Calculated properties

HfZrO4 (P-1), B on O's site, an ordered alloy, on the 2i site with 1 Hf + 2 Zr + 1 O neighbours at a mean 2.20 Å
functional: HSE
distance from the B atom to its nearest neighbour, O (charge -1): 1.54 Å
displacement of the B atom from the lattice site (charge -1): 1.18 Å
distance from the B atom to its nearest neighbour, Zr (charge -3): 2.15 Å
displacement of the B atom from the lattice site (charge -3): 0.90 Å

bixbyite In2O3 (Ia-3), interstitial B
functional: DD-RSH-CAM
distance from the B atom to its nearest neighbour, O (charge +3): 1.47 Å

cubic dysprosium sesquioxide (Dy2O3) (Ia-3, #206), B_i defect
functional: DD-RSH-CAM
distance from the B atom to its nearest neighbour, O (charge +3): 1.36 Å
distance from the B atom to its nearest neighbour, O (charge +2): 1.35 Å
distance from the B atom to its nearest neighbour, O (charge +1): 1.39 Å
distance from the B atom to its nearest neighbour, O (charge 0): 1.48 Å
distance from the B atom to its nearest neighbour, O (charge -1): 1.55 Å

rutile GeO2 (P42/mnm), B on Ge's site
functional: r²SCAN
remark: this charge state isn't settled
distance from the B atom to its nearest neighbour, O (charge -1): 1.41 Å
displacement of the B atom from the lattice site (charge -1): 0.91 Å

ferroelectric lithium metatantalate, B_i defect
functional: HSE
distance from the B atom to its nearest neighbour, O (charge +3): 1.35 Å
distance from the B atom to its nearest neighbour, O (charge +1): 1.48 Å
distance from the B atom to its nearest neighbour, O (charge -1): 1.41 Å